Calculated properties

Q: What does r2SCAN ΔSCF on r2SCAN+rVV10 geometries give for a C atom (bonded to 3 H and N; one of 3 alike) of intact adsorbed NMe3 on pristine TiN (100) facet (adsorption density 0.86 nm⁻²) (remark: not checked against measurements; the hole is probably overscreened in this small cell)?
A: The core-level C 1s binding-energy shift (relative to C bonded to 3 H and N in gaseous NMe3, after adding the adsorbate-free surface's work function) is -1.46 eV and the final-state (screening) part of the C 1s shift (relative to C bonded to 3 H and N in gaseous NMe3, after adding the adsorbate-free surface's work function) is -2.27 eV.

Q: What does RPBE ΔSCF on r2SCAN+rVV10 geometries give for an O atom (bonded to C, and to Ta of the surface; O-C 1.28 Å, O-surface Ta 2.10 Å; one of 2 alike) of intact adsorbed Mo(CO)6 on TaN(100) (cubic, clean, distorted) (adsorption density 0.65 nm⁻²) (remark: its lab check passed, but had no case like this; the thin slab distorts; the surface is metastable, as it has a lower form; the slab is probably too thin, so it may be 0.4 eV off)?
A: The EB(O 1s) (EF = 0, calibrated to one experimental line) is 531.60 eV.

Task: estimate the HSE06-D3//r2SCAN+rVV10 result for Si(OEt)4 adsorbed on β-Si3N4(0001) with 6.0 OH and 6.0 NH per nm² (coverage 0.67 per nm², intact) (remark: not checked against measurements; the surface is metastable, as it has a lower form).
Answer: Ead (negative values indicate attraction to the surface) -1.16 eV

Q: What does HSE06 ΔSCF on r2SCAN geometries give for the fluorine-carbon pair (F(O)–C(Si)) in low quartz (O2Si) (charge +1, atom: O with 1 C at 1.28 Å and 1 Si at 1.71 Å, 1.3 Å from the defect) (remark: such values missed their lab check)?
A: The O 1s core-level shift relative to the perfect crystal is 2.94 eV.

Q: What does r2SCAN on r2SCAN+rVV10 geometries give for a surface Hf atom (bonded to 6 O and H, and to C of the adsorbate; 0.8 Å below the adsorbate-free surface's top heavy atom) beside intact adsorbed GaEt3 on pristine monoclinic HfO2(-111) (adsorption density 0.76 nm⁻²)?
A: The ground-state q_Bader(Hf) is 2.64 e and the final-state Bader charge of Hf, including the core-hole charge is 2.73 e.

Q: What does CCSD(T)//PBE0-D3(BJ) give for the gas-phase reaction AlCl2(OiPr) → AlHCl2 + Me2CO (remark: not checked against measurements; the saddle lies below the separated products)?
A: The single-step enthalpy barrier at 298 K is 127.5 kJ mol⁻¹.

Task: estimate the LC-ωPBE-D3(BJ)/SMD//B3LYP-D4 with no outer waters result for the aqueous conversion of [Ga(HCO3)(OH)(H2O)4]⁺ (octahedral, singlet, ligand bound by 1 O, protonated at O) to [Ga(HCO3)(OH)(H2O)3]⁺ (octahedral, singlet, ligand bound by 2 O, protonated at O) (balanced by liquid water; ligand, in any protonation state: carbonate) (remark: not checked against measurements).
Answer: ΔG⦵ at 25 °C 5.1 kJ mol⁻¹

Task: estimate the r2SCAN+rVV10 result for one Au atom on free-standing pristine monolayer 1H-MoS2, at 6% biaxial tension (at the transition state for passing through).
Answer: vertical distance from the sheet midplane 0.00 Å, QB(Au) -0.01 e, Hirshfeld spin population of Au, N↑ − N↓ 0.02 Bohr magnetons, total spin moment of the cell 1 Bohr magnetons, closest Au–S distance 2.46 Å and closest Au–Mo distance 2.64 Å

Task: estimate the LAK result for B2Hf3Ir5 in P4/mbm (relaxed using the r2SCAN functional).
Answer: average Fermi velocity 8.41 ×10⁵ m/s

Task: estimate the ωB97M-V//ωB97X-D3(BJ) result for the gas-phase ion-pair formation e⁻ + VO(OMe)2 → V(OMe)2⁺ + O⁻ + e⁻ (remark: not checked against measurements; unsure, as CCSD(T) disagrees).
Answer: 0 K thermochemical threshold energy 11.35 eV

Task: estimate the RPBE result for the Σ41 (540)[001] symmetric tilt grain boundary in fcc Ag (remark: the same calculation in r2SCAN missed its lab check; a lower structure may exist; may depend on the cell's size).
Answer: GBE (grain boundary energy) 0.267 J m-2

Q: What does harmonic transition-state theory on RPBE//rev-vdW-DF2 give for splitting of CCHCHCHCCHCHC* into co-products CHCHCHC* and CCHCHC* on the (111) face of rhodium?
A: The log10(k1/s⁻¹), forward step, T = 200 °C is 1.1, the log10(k1/s⁻¹), forward step, T = 300 °C is 3.3, the log10(k1/s⁻¹), forward step, T = 400 °C is 4.9 and the log10 of the reverse rate constant in s⁻¹ at 300 °C, per site at unit coverages is 4.2.